Calculated properties

According to r²SCAN on HSE06 geometries, the Se-Al pair (Se_Si–Al_Si) in silicon (charge 0, spin 1/2, about C3v symmetry, nucleus: Si with 4 Si at 2.36 Å, 3.86 Å from the atom with the most spin, mean of 3 alike) (remark: probably depends on the cell's size; the isotropic part lacks core polarization) has a ²⁹Si isotropic hyperfine coupling constant of -12.2 MHz and an anisotropic ²⁹Si hyperfine constant b (A∥ = a + 2b) of -0.77 MHz.